Crystal, Space group, System, Theory, Result
Hf3Zr4Ge, Pmm2, on the lattice of Hf3Zr4Sn, GGA-PBE, density of states within about 0.2 eV of the Fermi energy 1.046 states/eV per atom
Mo3 S8 W1, Pmm2, -, PET-OMat-S+D3(BJ) (machine-learned potential), polycrystalline shear modulus in the Voigt-Reuss-Hill approximation 36.71 GPa; VRH-averaged elastic modulus E 91.29 GPa; Poisson's ratio (Voigt–Reuss–Hill average) 0.243